DFT results

## TaLaN₂O [#11]
MACE-MPA-0 (machine-learned potential) results
bulk modulus: 115 GPa

## Ag2GeS3 [Imm2], (010) surface, 11.6 Å film
DFT (PBEsol) results
surface energy: 0.22 J/m2